First-principles data

Task: estimate the LAK result for TiNbMo₆ (P4/mmm, no. 123) (remark: doubtful: it includes the strain energy of another functional's geometry).
Answer: formation energy per atom -0.05 eV atom⁻¹